Simulation summary

| formula | space group | case | theory | result |
|---|---|---|---|---|
| Co3Pd2Ni3 | R3m | (11-20) surface, 5.1 Å film | DFT (PBEsol) | theoretical VBM–CBM gap 0.0 eV |
| tetragonal Zr2AuAg(100) slab | I4/mmm | 8.5 Å slab | mTASK | workfunction 2.9 eV |